Relaxed structures from a DFT study of C on N's site next to Si on Al's site in AlN (P63mc)

They can include metastable forms, forms that only their symmetry keeps from distorting, and reference structures, such as a clean host or a free molecule. Many lattices were held, and may come from another functional. Learned potentials proposed many of the starting structures, and made any amorphous part.

A supercell with the defect (79 Al, 1 C, 79 N and 1 Si atoms, charge +1, net moment 1 μB), relaxed in HSE06:
160
Lattice="-12.4285 0 0 6.2142 -5.3817 9.9579 -1.5536 13.4542 0" pbc="T T T"
Si -12.428 1.724 0.033
Al -9.323 1.806 0.004
Al -3.106 1.807 0.004
Al -7.748 4.49 0.001
Al -4.681 4.49 0.001
Al -9.313 7.186 0
Al -6.215 7.182 0.002
Al -3.117 7.183 0
Al -1.554 9.849 0.001
Al -7.767 9.87 0.004
Al -4.662 9.866 0.002
Al -12.436 12.521 0.012
Al -3.099 12.521 0.012
Al -9.321 12.553 0.004
Al -6.214 12.554 0.004
N 0 1.757 1.815
N -10.875 -0.909 1.903
N -7.769 -0.9 1.905
N -4.659 -0.899 1.905
N -1.553 -0.909 1.903
N -9.327 1.791 1.894
N -6.214 1.793 1.895
N -3.101 1.792 1.895
N -10.869 4.481 1.888
N -7.766 4.485 1.9
N -4.663 4.484 1.9
N -1.56 4.481 1.889
N -9.32 7.175 1.901
N -6.215 7.176 1.903
N -3.109 7.173 1.901
N 0.001 7.17 1.897
N -10.874 9.861 1.901
N -7.768 9.867 1.909
N -4.661 9.863 1.903
N -1.554 9.858 1.902
Al -10.856 0.875 2.488
Al -7.765 0.897 2.484
Al -4.663 0.897 2.484
Al -1.573 0.875 2.488
Al -9.313 3.587 2.49
Al -6.214 3.588 2.491
Al -3.115 3.587 2.491
Al 0 3.594 2.455
Al -10.874 6.282 2.487
Al -7.767 6.279 2.493
Al -4.663 6.279 2.493
Al -1.554 6.282 2.487
Al -9.321 8.967 2.491
Al -6.214 8.967 2.492
Al -3.109 8.965 2.494
Al 0.001 8.964 2.491
Al -10.871 11.649 2.493
Al -1.553 11.645 2.497
Al -7.768 11.661 2.492
Al -4.664 11.651 2.494
N -9.324 -1.796 4.394
N -6.214 -1.787 4.403
N -3.104 -1.795 4.394
N 0 -1.798 4.391
N -7.771 0.903 4.384
N -4.657 0.903 4.384
N -1.546 0.9 4.375
N 1.546 0.899 4.374
N -9.322 3.589 4.385
N -6.215 3.589 4.389
N -3.107 3.59 4.385
N 0 3.575 4.354
N -7.768 6.28 4.396
N -4.663 6.28 4.394
N -1.552 6.276 4.385
N 1.554 6.277 4.388
N -9.321 8.97 4.397
N -6.215 8.971 4.398
N -3.109 8.968 4.396
N 0.002 8.968 4.394
Al -7.778 -0.887 4.964
Al -4.65 -0.887 4.964
Al -1.548 -0.897 4.976
Al 1.549 -0.897 4.975
Al -9.325 1.798 4.974
Al -6.214 1.798 4.975
Al -3.103 1.799 4.974
Al 0 1.796 4.982
Al -7.768 4.484 4.978
Al -4.661 4.486 4.979
Al -1.55 4.482 4.969
Al 1.551 4.481 4.969
Al -9.322 7.173 4.982
Al -6.214 7.175 4.983
Al -3.106 7.172 4.979
Al 0 7.173 4.978
Al -7.768 9.867 4.962
Al -4.66 9.864 4.985
Al -1.553 9.862 4.982
Al 1.553 9.863 4.984
N -6.214 -3.571 6.888
N -3.115 -3.591 6.896
N 0 -3.589 6.885
N 3.116 -3.591 6.895
N -7.778 -0.885 6.875
N -4.648 -0.884 6.875
N -1.549 -0.892 6.872
N 1.55 -0.892 6.872
N -6.214 1.794 6.876
N -3.1 1.798 6.872
N 0.001 1.798 6.875
N 3.101 1.797 6.872
N -7.769 4.484 6.878
N -4.661 4.486 6.88
N -1.549 4.485 6.87
N 1.551 4.486 6.871
N -9.319 7.184 6.891
N -6.217 7.184 6.893
N -3.106 7.174 6.881
N 0.001 7.175 6.879
Al -6.213 -1.76 7.364
Al -3.093 -1.79 7.463
Al 0 -1.792 7.465
Al 3.094 -1.791 7.463
Al -7.774 0.914 7.464
Al -4.654 0.915 7.463
Al -1.551 0.901 7.468
Al 1.551 0.9 7.468
Al -6.214 3.589 7.467
Al -3.102 3.593 7.465
Al 0 3.591 7.47
Al 3.103 3.59 7.464
Al -7.768 6.272 7.469
Al -4.659 6.278 7.467
Al -1.552 6.277 7.467
Al 1.551 6.278 7.465
Al -6.223 8.973 7.464
Al -3.106 8.964 7.469
Al 0 8.965 7.469
Al 3.116 8.973 7.463
N -4.745 -4.478 9.409
N -1.57 -4.489 9.371
N 1.57 -4.488 9.371
N 4.744 -4.478 9.409
N -3.068 -1.797 9.358
N -0.001 -1.798 9.364
N 3.067 -1.797 9.358
N -4.649 0.905 9.361
N -1.55 0.901 9.368
N 1.548 0.9 9.368
N 4.65 0.905 9.362
N -6.213 3.582 9.368
N -3.104 3.595 9.367
N -0.001 3.594 9.37
N 3.102 3.59 9.365
N -7.768 6.263 9.371
N -4.665 6.284 9.37
N -1.553 6.282 9.37
N 1.558 6.286 9.368
C -6.215 -1.911 9.466
Al -4.585 -0.879 9.942
Al 4.585 -0.88 9.944
Al 0 -3.589 9.952
Al -6.213 1.787 9.956
Al -4.661 4.481 9.957
